compound & system & method & remark & result \\
\hline
H interstitial in an amorphous In-Si mixed oxide (In:Si = 5:1 by moles of metal) & average over 8 sites with 1 In around the site & HSE06 & a learned potential made the glass; not checked against measurements; in r2SCAN it would probably ionise first at some sites & ΔE‡ of the lowest-barrier H hop among metals, defect charge -1 0.76 eV \\
O-vacancy defect in an a-In-Y-O film composition of In:Y = 5:1 (atomic) & averaged over 5 O sites, each coordinated by 3 In & HSE06 & a learned potential made the glass; not checked against measurements & Ea,min (single vacancy hop, q = +2) 0.70 eV \\
F on O's site in amorphous In-Ga-Zn oxide (In:Ga:Zn = 3:1:1) & mean over 3 sites with 2 In + 1 Zn around the defect's anion & HSE06 & a learned potential made the glass; not checked against measurements; a lower hop is often missed; one hop doesn't show how mobile it is & minimum hopping barrier Eb of F in charge state +1 1.32 eV \\
O_i in a-In-Ga-Zn-O (In:Ga:Zn = 1:4:1) & mean value over the sites & HISS & a learned potential made the glass; not checked against measurements; it may sooner change its charge at most sites; a lower hop is often missed & lowest single-hop barrier (charge 0, the O-O bond passes to another pair of O) 1.73 eV \\
Cl on O's site in amorphous In-Ga-Zn oxide (In:Ga:Zn = 1:3:6) & mean over sites & HSE06 (relaxed in HSE06) & a learned potential made the glass; not checked against measurements; a lower hop is often missed; one hop doesn't show how mobile it is; the sites that gave a value needn't be typical & minimum hopping barrier Eb of Cl in charge state +1 1.22 eV \\
Cl-for-O substitution in amorphous In-Ga oxide with 2 In to every 1 Ga & mean value over the sites & HSE06 (relaxed in HSE06) & a learned potential made the glass; not checked against measurements; a lower hop is often missed; one hop doesn't show how mobile it is & minimum hopping barrier Eb of Cl in charge state +1 1.64 eV \\
O interstitial in an amorphous In-Ga mixed oxide (In:Ga = 1:5 by moles of metal) & mean value over the sites & HSE06 & a learned potential made the glass; not checked against measurements; it may sooner change its charge at most sites; a lower hop is often missed & lowest single-hop barrier (charge 0, the O-O bond passes to another pair of O) 1.43 eV \\
H_i in a-In-Sn-Zn-O (In:Sn:Zn = 3:1:2) & mean value over the sites & HISS & a learned potential made the glass; not checked against measurements; only 6 of 18 sites gave a value; in r2SCAN it would probably ionise first at some sites; a larger cell would probably lower r2SCAN's barrier at most sites & minimum barrier for a single hop converting M–H to hydroxyl, q = -1 1.03 eV \\